First-principles data

r2SCAN-L predicts that a (100)-oriented surface of monoclinic Ag2GaAl6 (C2/m) (16.9-Å-thick slab) has a N(E) within ~0.2 eV of E_F of 0.444 states/eV per atom.

HSE gives a neutral zirconium vacancy defect (11-fold site) in trigonal Zr2Ge (P31m) (in the germanium-rich limit, using a cell of 27 atoms) (remark: doubtful: it includes the strain energy of another functional's geometry) an E_f of 2.7 eV.